We ran mBJ on Pb3Se4Zn (space group No. 215) and found that its hole effective mass (harmonic mean over directions) is 0.618 m_0 and its median of the optical transition energies is 4.695 eV.